Calculations on C₂GeTa₂Ti (space group P6₃/mmc) with r²SCAN yield a lattice mismatch strain on 4H-SiC(0001) (best symmetry-preserving match) of 2.6 %, a minimum matching area on 4H-SiC(0001) within 2% lattice mismatch of 107 Å², an ε_misfit on 4H-SiC(0001) (best simple match with symmetry retained) of 2.6 % and an epitaxial strain on 4H-SiC(0001) at the optimal simple lattice match of 2.6 %.